Computed values

1. CsO$_4$Br in No. 216: DFT-PBEsol bulk modulus B 12 GPa
2. Y$_2$In$_2$S in No. 166, ε$_{biax}$ = +1% in the (0001) plane: r²SCAN+D3(BJ) density of electronic states g(E) within roughly 0.2 eV on either side of the Fermi level 0.582 states/eV per atom, strain-induced change in total energy 1.440 meV per atom, mean biaxial stress (tension positive) 0.862 GPa